1. In-Zn-O in the amorphous phase (In:Zn at. ratio 1:2), Zn atom (bonded to 4 O; 3.04 Å from the defect) at an O vacancy holding two H (charge 0; as two H on metals; the missing O was bonded to 1 In and 3 Zn; nearest metals Zn at 1.8 Å, In at 1.8 Å, Zn at 2.2 Å, Zn at 2.7 Å and In at 3.2 Å): DFT (r2SCAN) (remark: not checked against measurements; a learned potential made the glass; with the core hole its sign may differ) initial-state Zn 1s binding-energy shift (relative to its element's mean in the defect-free film) 0.09 eV, initial-state Zn 1s binding-energy shift (relative to the same atom without the defect) -0.15 eV
2. HfF4 (-111) surface, reaction Hf* + 4 F* + Ga(NMe2)3(g) → Hf vacancy + HfF3(NMe2)(g) + GaF(NMe2)2(g) at a top Hf atom (originally bonded to 6 F), 1.78 nm² slab cell: RPBE//r2SCAN+rVV10 (remark: r2SCAN+rVV10 missed its lab check on which materials etch) overall reaction energy per atom removed 1.42 eV
3. Ni2Al3 (P-3m1), Pt migration by the vacancy mechanism, on Al's site, paired with a vacancy of Al: DFT (r2SCAN) (remark: not checked against measurements; an upper bound; activation energies built on it missed their lab check) migration barrier (within the (001) plane) 1.46 eV, upper bound on the migration barrier (in all three dimensions) 2.27 eV, top of the highest hop in which the guest moves (above the lowest guest-vacancy pair) 1.41 eV
4. hydroxylated m-ZrO2 ((-111)) with surface densities of 2.3 terminal OH, 2.3 bridging OH and 2.3 H2O per nm², reaction O-H* + Zr(NMe2)4 → O-Zr(NMe2)3* + HNMe2 (first ligand exchange), in-plane supercell area 1.33 nm²: ωB97M-V//r2SCAN+rVV10 (remark: not checked against measurements; includes a rearrangement after desorption; other bonds change too) desorption energy of the gaseous product -0.21 eV
5. hexagonal titanium diboride (TiB2) (P6/mmm), dissolved Be, chemical potentials bounded by the elemental phases or spontaneous vacancy formation, competing compounds not considered: optB86b-vdW on r2SCAN geometries (remark: not checked against measurements; may not be converged with the cell's size; this route is in doubt) equilibrium activation energy of diffusion as an interstitial, from its most stable site (Ti-rich) 6.71 eV, equilibrium activation energy of diffusion as an interstitial, from its most stable site (B-rich) 5.39 eV
6. adsorbate-free β-Si3N4(0001), etch step NF3(g) → 3 F (each on 1 Si) + N (on 1 N), with the surface's Si-N parted, and Si-N and Si-N formed (NF3 breaking its N-F bond), A_cell = 1.50 nm²: r2SCAN+rVV10 (remark: the surface is metastable, as it has a lower form) zero-point correction to the adsorption energy before reaction 0.07 eV, zero-point correction to the reaction energy (from the separated reactants to the product) 0.05 eV
7. wurtzite GaN (P63mc), Fe on Ga's site next to interstitial F, net spin 3 μB at charge +1 and 4 μB at charge 0, in a metastable form at charge 0: DFT (r2SCAN) (remark: the same atoms are lower as another defect; may be a broken-symmetry spin state; the pair isn't bound at some charges) mass-weighted displacement ΔQ between the charge states (+1/0) 3.13 amu^½ Å, largest displacement of an atom between the charge states (+1/0) 0.34 Å
8. gallium arsenide (GaAs) (F-43m), ordered alloy with Si on 1 of 8 Ga sites, charge-neutral Ga7SiAs8 cell with F-43m symmetry, sheared on the (111) plane in the [11-2] direction, remaining stresses relaxed to zero: HSE06 on r2SCAN geometries (remark: on a coarse k-mesh that may miss the band edges) band gap (from the highest filled to the lowest empty level, so zero if the guest adds carriers, at r2SCAN's highest stress) 0.00 eV
9. nitrogen-doped HfO2, monoclinic P21/c polymorph, 3.12% anion-site substitution, 1.56% of O sites vacant as compensation, pseudomorphic to the polar phase's (111) plane biaxially strained by +2%, adopting its own minimum-energy orientation, Hf32O61N2 cell: DFT-PBEsol (remark: not checked against measurements) energy relative to the polar Pca21 film -23.4 meV per formula unit
10. Cl on O's site in amorphous In-Ga-Zn oxide (In:Ga:Zn = 2:1:2), at an O site originally bonded to Zn at 2.03 Å, Zn at 2.08 Å, In at 2.11 Å, In at 2.25 Å: DD-PBE0 (remark: a learned potential made the glass; not checked against measurements; one site in one model; a lower form exists; includes a lasting rearrangement of the glass) Fermi level, counted upwards from the conduction band minimum, at which the ion takes two electrons and parts into a neutral O vacancy and a distant ion (charge +1) 0.36 eV
11. Ag/Mo(211) (single adatom): transition-state theory on RPBE with r2SCAN+rVV10's prefactor (remark: the same calculation in r2SCAN+rVV10 missed its lab check on barriers; only a scale, as the barrier is under 3 kT) rate per path of hopping in the easiest direction (400 °C) 6.1e+10 s⁻¹
12. amorphous mixed oxide of indium, gallium and zinc in the atomic proportions 3:2:1, O atom (bonded to 2 In and 2 Ga; 3.44 Å from the defect) at an O vacancy (charge 0; the missing O was bonded to 2 In, 1 Ga and 1 Zn; nearest metals Zn at 1.5 Å, Ga at 1.7 Å, In at 2.2 Å, In at 2.7 Å and In at 3.2 Å): DFT (r2SCAN) (remark: such values missed their lab check; a learned potential made the glass) quadrupole coupling C_Q of ¹⁷O 3.23 MHz, field-gradient asymmetry η 0.51
13. CoAl (Pm-3m), randomly placed interstitial O atoms, 11.8 per 100 lattice sites, begun with parallel moments: LDA on PBEsol geometries (remark: the interstitials may not be on their most stable site; not fully relaxed) density of states at the Fermi level 0.53 states/(eV atom)
14. amorphous ZrO2 on amorphous SiO2, O atom (bonded to 1 Si at 1.64 Å and 2 Zr at 2.13 to 2.23 Å; 4.9 Å from the defect's centre; 0.1 Å into the amorphous ZrO2 from the interface) at an O vacancy (charge +1; spin moment 1 μB; 2.8 Å into the amorphous ZrO2 from the interface) in a stack: PBEsol ΔSCF on HSE06 geometries (remark: atoms' shifts narrowly missed their lab check; one small model of the interface; the mean of any spin-split line; includes a wider rearrangement of the stack; atoms move off their sites) core-level O 1s binding-energy shift (relative to the same atom without the defect) 0.84 eV
15. otherwise H-covered Si(110), band of the Si-H stretch of SiH bonded to three Si (one mode per cell) at the reacting site after the step Cl* + H* → HCl(g) (at two top atoms that face each other across a trough (Ge-Cl and Ge-H)), 1.3 nm² cell: DFT-PBEsol (remark: the product may have lower forms) mean length of the stretching bonds 1.508 Å
16. S diffusion into the Si-terminated PtSi(011) surface, axes b < a < c, 1.3 S atoms/nm², from its most stable site on the surface to that up to 2.37 Å deep: RPBE on rescaled rev-vdW-DF2 geometries (remark: not checked against measurements; the saddle leads to a state with a displaced host atom) overall barrier (without zero-point energy) 4.05 eV
17. α-cristobalite SiO2(101) with 4.9 single silanols per nm², etch step (*O)SiF(CH3)2 + HF(g) → *OH + SiF2(CH3)2(g) (HF breaking the last Si-O back bond), 1.63 nm² cell: HSE06-D3(BJ)//r2SCAN+rVV10 (remark: r2SCAN+rVV10 missed its lab check on barriers) activation barrier (from the adsorbed state) 1.30 eV, transition-state energy (relative to the separated reactants) 0.67 eV, reverse barrier (from the adsorbed products) 1.12 eV
18. CuCl bulk (F-43m), etch reaction CuCl(s) + PMe3(g) → CuCl(PMe3)(g): RPBE//r2SCAN+rVV10 (remark: only r2SCAN+rVV10 has a lab check's verdict) overall reaction energy per atom removed -0.80 eV
19. gas-phase ligand-exchange reaction YCl3 + AlH(CH3)2 → YHCl2 + Al(CH3)2Cl: ωB97M-V//ωB97X-D3(BJ) (remark: not checked against measurements) reaction enthalpy at 298 K 55.6 kJ/mol, Gibbs energy of reaction at 100 °C and 1 bar 50.4 kJ/mol, Gibbs energy of reaction at 200 °C and 1 bar 48.6 kJ/mol, Gibbs energy of reaction at 300 °C and 1 bar 46.6 kJ/mol, Gibbs energy of reaction at 400 °C and 1 bar 44.5 kJ/mol
20. hydroxylated anatase TiO2(001) with 4.7 terminal OH groups per nm², band of the bend of OH bonded to Ti (mixed with the torsion of OH bonded to Ti; the 3rd highest in wavenumber of 4 such; 2 modes per cell), 1.3 nm² per periodic cell: r2SCAN+rVV10 (remark: such values missed their lab check in r2SCAN+rVV10; the real surface's full reconstruction is left out) harmonic wavenumber of the band's lowest mode 750 cm-1, harmonic wavenumber of the band's highest mode 759 cm-1
21. gaseous Ni(dmae)2, name: bis(2-dimethylaminoethoxo)nickel: PBE0-D3(BJ)//ωB97X-D3(BJ) electronic energy of the triplet relative to the singlet 0.05 eV
22. gas-phase ligand-exchange reaction SiH2ICH2CH3 + Zn(C2H5)2 → SiH2(CH2CH3)2 + Zn(C2H5)I: transition-state theory with Eckart tunneling on r2SCAN-D4//ωB97X-D3(BJ) (remark: not checked against measurements) log10 of the rate constant in cm³ molecule⁻¹ s⁻¹ (100 °C, high-pressure limit) -26.3, log10 of the rate constant in cm³ molecule⁻¹ s⁻¹ (200 °C, high-pressure limit) -24.1, log10 of the rate constant in cm³ molecule⁻¹ s⁻¹ (300 °C, high-pressure limit) -22.7, log10 of the rate constant in cm³ molecule⁻¹ s⁻¹ (400 °C, high-pressure limit) -21.7
23. TiSi2 (Cmcm), La migration by the vacancy mechanism, on Si's site, paired with a vacancy of Si, axes a < c < b: DFT (r2SCAN) (remark: not checked against measurements) solute-vacancy binding energy (positive if they attract) 2.62 eV
24. missing O atom at the (010) 180° domain wall of ferroelectric orthorhombic HfO2 (space group Pca2₁), tetragonal mode in phase across the wall, in-register polar layers, 0 charge state, defect position (0.25, 0.75, 0.25) in nonpolar parent cell units, O site of coordination number 3, one defect every 53 Å² of wall, non-crossing wall motion (O within its cation tetrahedron): LDA on r2SCAN+rVV10 geometries (remark: not checked against measurements; may be far too low, as this method favours a form midway through the step) barrier for the wall to step through the defect (easier direction) 0.100 eV, barrier for the wall to step through the defect (harder direction) 0.100 eV, barrier for the same area of wall without the defect 0.191 eV